WF$_6$ on unterminated 4H-SiC(11-20), 0.93 intact molecules per nm² / RPBE-D3//r²SCAN+rVV10 (remark: the same calculation in r2SCAN+rVV10 missed its lab check; partly dissociated, with a bond stretched by over 18%; the gap nearly closes, so it's sensitive to the cell and method; at best metastable, as a reacted form is lower in r2SCAN+rVV10) / E$_{ads}$ (negative for stable adsorption) -2.14 eV
Ti(OiPr)4 adsorbed on hydroxylated bixbyite In2O3(111), with 3.4 bridging OH per nm², coverage 0.56 per nm², intact / r²SCAN+rVV10 (remark: not checked against measurements) / E$_{ads}$ (negative for stable adsorption) -2.56 eV
BH$_3$ on F/Rh(111) at an F precoverage of 11.9 atoms/nm², 1.01 nm² of surface per periodic cell / r²SCAN+rVV10//rev-vdW-DF2 (remark: the same calculation in rev-vdW-DF2 missed its lab check on clean surfaces; the slab's lower magnetic state isn't used) / adsorption energy (negative values indicate binding) -1.42 eV / weakening of adsorption relative to the clean surface (positive if weaker) 1.63 eV
HI adsorbed on the Si/Ti-terminated Ti$_5$Si$_3$(0001) surface / r²SCAN+rVV10//rev-vdW-DF2 (remark: the same calculation in rev-vdW-DF2 missed its lab check; run without spin, with rev-vdW-DF2's change with spin added; the program warned about an electronic state; some starts fell apart, so it may be short-lived) / adsorption energy (negative values indicate binding) -0.87 eV
CH$_2$CO adsorbed on the Al/Ru-terminated RuAl(110) surface / r²SCAN+rVV10//rev-vdW-DF2 (remark: the same calculation in rev-vdW-DF2 missed its lab check; some starts fell apart, so it may be short-lived; the slab's lower magnetic state isn't used) / adsorption energy (negative values indicate binding) -2.36 eV / formation energy taking CH$_4$(g), H$_2$O(g) and H$_2$(g) as reference states 1.93 eV
SiMe3Cl adsorbed on GaN(10-10), with one F on each top Ga and one H on each top N, coverage 1.01 per nm², intact / r²SCAN+rVV10 (remark: not checked against measurements; at best metastable, as a reacted form is lower in r2SCAN+rVV10) / E$_{ads}$ (negative for stable adsorption) -0.69 eV
CH$_3$OH adsorbate on the Ir(111) slab with a pre-existing adlayer of 1.9 Cp rings/nm², 1.61 nm² of surface per periodic cell / r²SCAN+rVV10//rev-vdW-DF2 (remark: the same calculation in rev-vdW-DF2 missed its lab check on clean surfaces; the layer has a lower arrangement that the search missed) / adsorption energy (negative values indicate binding) -0.64 eV
Al(CH$_3$)$_2$Cl on the Al/Sc-terminated (111) facet of Al$_3$Sc after preadsorption of 3.0 Cp rings per nm², 2.03 nm² of surface per periodic cell / RPBE//rev-vdW-DF2 (remark: the same calculation in rev-vdW-DF2 missed its lab check on clean surfaces; the surface itself rearranges; may include a further rebuilding of the surface) / adsorption energy (negative values indicate binding) 0.37 eV
NF$_3$ adsorbed on single-layer WSe$_2$ without a substrate, 0.66 intact molecules per nm² / r²SCAN+rVV10 (remark: not checked against measurements) / E$_{ads}$ (negative for stable adsorption) -0.18 eV
IrCl(CO)$_3$ adsorbed on Si-terminated IrSi(011) (axes b < a < c) precovered with 7.6 I per nm², 1.57 nm² of surface per periodic cell / r²SCAN+rVV10//rev-vdW-DF2 (remark: the same calculation in rev-vdW-DF2 missed its lab check on clean surfaces) / adsorption energy (negative values indicate binding) -0.71 eV
SiH$_4$ on N(CH$_3$)$_2$-precovered Mo(110) (2.7 N(CH$_3$)$_2$/nm²), 1.12 nm² of surface per periodic cell / RPBE//rev-vdW-DF2 (remark: the same calculation in rev-vdW-DF2 missed its lab check on clean surfaces; an adsorbed state may be short-lived; it may split as it lands) / adsorption energy (negative values indicate binding) -1.82 eV
PH$_3$ on the clean rutile GeO$_2$(110) surface, 0.93 intact molecules per nm² / r²SCAN+rVV10 (remark: not checked against measurements; depends on the slab's thickness) / E$_{ads}$ (negative for stable adsorption) -1.20 eV
H$_2$ on a-HfO$_2$ with 6.7 F per nm², 0.84 intact molecules per nm² / HSE06-D3//r²SCAN+rVV10 (remark: not checked against measurements; one small patch, and a learned potential made the glass; the surface is metastable, as it has a lower form) / E$_{ads}$ (negative for stable adsorption) -0.19 eV
C$_2$H$_4$ on clean Al(111), 0.91 intact molecules per nm² / RPBE (remark: the same calculation in r2SCAN+rVV10 missed its lab check) / E$_{ads}$ (negative for stable adsorption) 0.02 eV
MeOH adsorbed on bare Si(111), with adatoms and rest atoms (2×2), 0.65 intact molecules per nm² / rev-vdW-DF2//r²SCAN+rVV10 (remark: the same calculation in r2SCAN+rVV10 missed its lab check) / E$_{ads}$ (negative for stable adsorption) -0.46 eV
Br adatom on Si-precovered (15.7 per nm²), Si-terminated TaSi$_2$(10-12), 1.53 nm² of surface per periodic cell / r²SCAN+rVV10//rev-vdW-DF2 (remark: the same calculation in rev-vdW-DF2 missed its lab check on clean surfaces; the surface itself rearranges; the layer rearranges into a lower form than its reference; the layer has a lower arrangement that the search missed; the layer is metastable) / adsorption energy (negative values indicate binding) -3.41 eV